DFT results

O-covered Mo(110) (0.50 ML, threefold sites, 2×1), surface Mo atom (bonded to O and 10 Mo, and to F of the adsorbate; 1.1 Å below the adsorbate-free surface's top heavy atom; one of 4 alike) beside reacted F2 (split into 2 × F (on Mo)), surface coverage 0.89 nm⁻²; RPBE ΔSCF on r2SCAN+rVV10 geometries (remark: its lab check passed, but had no case like this; other products may be lower); Mo 3d5/2 core-level binding energy relative to E_F (calibrated against one experimental peak) 228.08 eV; Mo 3d5/2 core-level shift with respect to the substrate line 0.18 eV